Formula	Symmetry	Functional	Shear modulus [GPa]	E-modulus [GPa]	expt.
AlTi$_{15}$O$_{32}$	Cmmm	r2SCAN+U	124	316	-
Ta$_2$Nb$_2$WRe$_3$	Pn$\bar{3}$m	r²SCAN	132	342	-
Ti9Fe4Ir3Bi2	P4mm	r²SCAN	52	135	-
CrO$_2$	Pa$\bar{3}$	r²SCAN	136	349	-
CaAl$_2$S$_4$	P$\bar{3}$m1	r²SCAN	18	46	-
Tl2WO6	Aea2	r²SCAN	34	91	-
Ba$_2$CuO$_3$	Immm	r2SCAN+U	41	107	-
Ba$_2$GaVN$_4$	Cmc2$_1$	r²SCAN	17	48	-
Ni26Pt6Ge30BSb	Pm	r²SCAN	66	172	-
YGaI	P$\bar{3}$m1	r2SCAN+D4	18.9	46.9	-
RaCu2TiS4	Ama2	r2SCAN+rVV10	22	57	-
KRh$_4$Ga$_5$	P4/nmm	r2SCAN+rVV10	18	46	-
A15 V$_3$Ni	-	r²SCAN	105	269	-
LiGa4As3Se2	I-4m2	r2SCAN+rVV10	32	81	-
ZrO$_2$	P4$_2$/nmc	r²SCAN	70	188	Young's modulus = 200 GPa (tetragonal (Y-TZP), ceramic, yttria-stabilised); ZrO2 (monoclinic, P21/c): shear modulus = 96 GPa (polycrystal, 298 K)
B$_2$O$_3$	I$\bar{4}$3d	r²SCAN	5	12	B2O3 (amorphous): shear modulus = 6.8 GPa (glass, listed for glass transition range), Young's modulus = 17 GPa